| formula | symmetry | case | expt. | theory | remark | γ_surf [J/m2] |
|---|---|---|---|---|---|---|
| (110)-oriented η-AuSn4 surface | Ccce | 11.6 Å thick layer | - | DFT (PBEsol) | doubtful: it includes the strain energy of another functional's geometry | 0.6 |
| (11-20)-oriented rhombohedral Ga1 In1 Te2 surface | R-3m | 6.3 Å thick layer | - | RPBE | - | 0.2 |
| (100)-oriented monoclinic N5 Ti4 Zr1 surface | C2/m | 13.1 Å thick layer | - | BLYP | doubtful: it includes the strain energy of another functional's geometry | 2.2 |
| (010)-oriented orthorhombic B2 Fe1 Ni1 surface | Amm2 | 7.3 Å thick layer | - | DFT (PBE) | - | 2.9 |
| InCu3O2 | R-3m | (0001) surface, 9.7 Å film | - | DFT (PBEsol) | - | 0.2 |
| clinopyroxene MgGeO3 | C2/c | (001) surface, 7.7 Å film | - | DFT (PBE) | - | 1.3 |
| beta-Si3N4 | P63/m | (0001) surface, 4.4 Å film | Si3N4 (phase not stated): mean surface energy 1.8 J/m² (clean powder) | SevenNet-0 (machine-learned potential) | - | 2.7 |
| Cr | Im-3m | (111) surface, 9.9 Å film | Cr (bcc, Im-3m): mean surface energy 2.2 J/m² | MEAM (force field) | - | 2.5 |
| (110)-oriented cubic cobalt monogermanide surface | Pm-3m | 10.2 Å thick layer | - | AM05 | doubtful: it includes the strain energy of another functional's geometry | 0.9 |
| (11-20)-oriented rhombohedral Cd5 S3 Se1 Te1 surface | R3m | 4.2 Å thick layer | - | PBE+D3(BJ) | doubtful: it includes the strain energy of another functional's geometry | 0.4 |
| (010)-oriented orthorhombic Al2 As1 Ga1 P2 surface | Imm2 | 11.7 Å thick layer | - | DFT (PBEsol) | - | 1.0 |
| CsTlClI | P4mm | (110) surface, 10.6 Å film | - | DFT (PBE) | - | 0.1 |